monoclinic RbNaGe2O5 (0 0 1) (#14) / r²SCAN / IP: 4.41 eV
tetragonal Rb2TeCl4 (1 0 1) (#139) / r2SCAN+rVV10 / IP: 5.12 eV
orthorhombic LaY3Hf3N8 (1 3 0) (#36) / r²SCAN / IP: 3.31 eV
cubic TiGeF6 (1 0 0) (#198) / r²SCAN / IP: 8.62 eV
Ca2LaReO4(PO4)2 (I41/amd), (100) surface / r²SCAN / IP: 6.75 eV
B1 zinc monoxide (1 0 0) / r²SCAN / IP: 5.23 eV; vs experiment: ZnO (P63mc): ionisation energy 8 eV (approximate)
triclinic NaLa(O2)2 (0 0 1) (#2) / r²SCAN / IP: 5.13 eV
orthorhombic BaSrSiO4 (0 0 1) (#19) / r²SCAN / IP: 4.47 eV
orthorhombic Lu2Zn4HfO4S5 (6 0 1) (#21) / r²SCAN / IP: 5.92 eV
monoclinic BaTiN2 (1 0 0) (#14) / r²SCAN / IP: 2.07 eV
AcP (Fm-3m), (100) surface / r²SCAN / IP: 3.68 eV
monoclinic BiBO3 (bismuth orthoborate) (#14), (1 0 0) facet / r²SCAN / IP: 5.88 eV
hexagonal Mg3BN3 (magnesium boronitride) (#194), (10-10) facet / r2SCAN+rVV10 / IP: 3.80 eV
monoclinic Ni7AuGa16S32 (0 0 1) (#12) / r2SCAN+rVV10 / IP: 4.67 eV
monoclinic NaBi3O3SICl (0 0 1) (#11) / r2SCAN+rVV10 / IP: 6.38 eV
orthorhombic ordered ZnSn0.5Ge0.5N2 (0 1 0) (#31) / r2SCAN+rVV10 / IP: 5.50 eV
tetragonal Ba4Bi2Te (1 0 0) (#122) / r2SCAN+rVV10 / IP: 3.57 eV
triclinic Cs2Ge2SiO7 (1 -1 0) (#2) / r2SCAN+rVV10 / IP: 4.12 eV
In2SbAs (P41212), (100) surface / r2SCAN+rVV10 / IP: 5.05 eV
orthorhombic BaSc2Te4 (1 3 0) (#63) / r²SCAN / IP: 4.62 eV
triclinic Ca2Hf3O8 (2 0 1) (#2) / r²SCAN / IP: 6.14 eV
monoclinic Sr3AlN3 (1 1 1) (#12) / r2SCAN+rVV10 / IP: 2.47 eV
rhombohedral Ga2O3 (gallia) (#166), (0001) facet / r2SCAN+rVV10 / IP: 8.98 eV
rhombohedral YInSe2 (0001) (#166) / r2SCAN+rVV10 / IP: 4.47 eV
trigonal Cd4Nb2O9 (0001) (#165) / r²SCAN / IP: 5.72 eV
monoclinic Hf13N12Te12 (0 0 1) (#10) / r²SCAN / IP: 3.99 eV
rock-salt SrTe (Fm-3m), (100) surface / r²SCAN / IP: 4.72 eV
tetragonal Ga4Al5Sb9 (3 3 2) (#119) / r2SCAN+rVV10 / IP: 4.93 eV
Li3BiO4 (P42/mnm), (110) surface / r2SCAN+rVV10 / IP: 6.44 eV
Y2MgPdO6 (P21/c), (11-2) surface / r²SCAN / IP: 6.15 eV
rhombohedral CaSn(BO3)2 (10-14) (#148) / r2SCAN+rVV10 / IP: 6.67 eV
orthorhombic CuSiO3 (copper(II) metasilicate) (#51), (0 0 1) facet / r2SCAN+U+rVV10 / IP: 6.80 eV